Simulation summary

- Ag2H2F5 (Immm), (100) surface, 3.5 Å film: PET-OMAD-S (machine-learned potential) γ_surf 0.29 J/m2
- rhombohedral ordered In0.25Ga0.75As0.25Sb0.75(11-20) surface (R3m), 6.5 Å slab: LDA (remark: doubtful: it includes the strain energy of another functional's geometry) γ_surf 0.62 J/m2
- clinopyroxene cobalt metagermanate(001) surface, 4.9 Å slab: PBEsol γ_surf 0.96 J/m2
- tetragonal Fe5AlSi4(101) surface (P4/mmm), 10.8 Å slab: PET-OMat-S (machine-learned potential) γ_surf 2.71 J/m2
- monoclinic Ca2AlF8(100) surface (C2/m), 13.1 Å slab: mBEEF (remark: doubtful: it includes the strain energy of another functional's geometry) γ_surf 0.71 J/m2
- hexagonal RuIr(11-20) surface (P-6m2), 5.4 Å slab: HSE06 (remark: doubtful: it includes the strain energy of another functional's geometry) γ_surf 3.59 J/m2
- orthorhombic NbMoPd4(110) surface (Pmmm), 4.5 Å slab: PET-MAD-S 1.6 (machine-learned potential) γ_surf 1.84 J/m2
- monoclinic SrScAgTe3(100) surface (P2_1/m), 16.2 Å slab: HSE06 γ_surf 0.54 J/m2
- MnFe4Ni (Amm2), (010) surface, 8.5 Å film: r2SCAN (remark: doubtful) γ_surf 2.30 J/m2
- Pb3CdSSe3 (Cm), (010) surface, 8.4 Å film: PBEsol γ_surf 0.32 J/m2
- monoclinic ordered W0.5Mo0.5Si0.5Ge1.5(010) surface (Cm), 4.9 Å slab: r2SCAN γ_surf 2.01 J/m2
- monoclinic aluminum niobate(001) surface (P2/c), 9.7 Å slab: r2SCAN γ_surf 1.54 J/m2